Crystal; Symmetry; Method; Orientation-averaged shear modulus G [GPa]; Isotropic Young's modulus [GPa]; Isotropic transverse contraction ratio; C11 [GPa]; C12 [GPa]; C13 [GPa]; expt.
cubic FeAl2O4; Fd-3m; vdW-DF-cx; 69.8; 187; 0.340; 246; 170; 170; shear modulus 84 GPa (hercynite spinel), Poisson's ratio 0.324 (spinel, 298 K, Hill average from single-crystal constants, ultrasonic pulse), C11 266 GPa (hercynite, spinel, single crystal, 298 K), C12 182.5 GPa (hercynite, spinel, single crystal, 298 K)
MnSiO3 clinopyroxene; -; vdW-DF-cx; 40.0; 104; 0.294; 133; 57.5; 57.9; -